Simulation summary

[DFT (r2SCAN)] GaRhCr3V3 [R3] (remark: doubtful: a missing or small moment may come from starting with too little spin, or none): enthalpy of formation = 0.0 eV per atom
[DFT-PBEsol] Co3FeSi2 [C2/m], at 7.5 GPa: total magnetic moment per atom = 0.7 μB per atom
[hybrid DFT (HSE06)] SrSbS4 [P-1], +3% biaxial strain in the (001) plane: calculated bandgap energy = 1.9 eV
[r2SCAN+SOC] Ti3MoZn2 [Cmmm]: D(E) averaged from about 0.2 eV below to about 0.2 eV above E_F = 0.906 states/eV per atom